Simulation summary

GeTaVS6, free-standing 2D crystal, uniaxially strained in-plane by +3%, normal to a shortest lattice vector
functional: GGA-PBE
ionisation energy: 5.73 eV

MoSe2, sheet
functional: GGA-PBE
ionisation energy: 5.32 eV

NaBiCl4, free-standing 2D crystal
functional: RPBE
ionisation energy: 7.67 eV

ordered In0.5Ga0.5Se, free-standing 2D crystal
functional: DFT-LDA
remark: doubtful
ionisation energy: 6.14 eV